With r2SCAN meta-GGA, we obtain for Mn$_{13}$Fe$_3$ (Amm2) a formation energy per atom of 0.04 eV per atom.
With r2SCAN+rVV10, we obtain for C10H10Br2Cu2N2 (P-1) an elastic stiffness constant C$_{11}$ of 20.8 GPa, an elastic stiffness constant C$_{12}$ of 12.2 GPa, an elastic stiffness constant C$_{13}$ of 11.5 GPa, an elastic stiffness constant C$_{22}$ of 27.5 GPa, an elastic stiffness constant C$_{23}$ of 19.8 GPa and an elastic stiffness constant C$_{33}$ of 46.1 GPa.
With r2SCAN meta-GGA, we obtain for CaPtAl$_2$ (Cmcm) an abs. cross section per particle volume (small sphere in water, 400–700 nm) of 22 μm²/μm³ and an abs. cross section per particle volume (small sphere in water, 700–1350 nm) of 6.8 μm²/μm³.
Calculations on Tl$_6$PoO$_6$ (R-3) with r2SCAN meta-GGA yield a m$_e$* of 0.92 mₑ.